Computed values

[HSE06 hybrid DFT] HfO2 (Pca21), Sc on Hf's site next to Ta on Hf's site, charge -1, spin 1/2, about C1 symmetry, nucleus: Sc with 7 O at 2.12 to 2.34 Å, part of the defect, 3.67 Å from the atom with the most spin (remark: not checked against measurements; the electron may be partly the host's own): CQ(⁴⁵Sc) = 10.9 MHz, asymmetry parameter of the electric-field-gradient (EFG) tensor = 0.59
[DD-PBE0 on HSE06 geometries] wurtzite GaN (P6_3mc, #186), Li-Sc pair (Li_{Ga}–Sc_{Ga}), charge 0, spin 1, about Cs symmetry, nucleus: Sc with 4 N at 2.02 to 2.11 Å, part of the defect, 4.61 Å from the atom with the most spin (remark: not checked against measurements; the sign means little, as η is near 1): CQ(⁴⁵Sc) = -10.9 MHz